{"formula": "molybdenum", "sg": "Im-3m", "case": "Mg-O pair (Mg on Mo's site and interstitial O), supercell of 108 sites, pair distance 1.84 Å, 4 shared host neighbours, O with 5 neighbouring Mo", "xc": "r2SCAN", "minimum O-Mo distance [Å]": 1.95}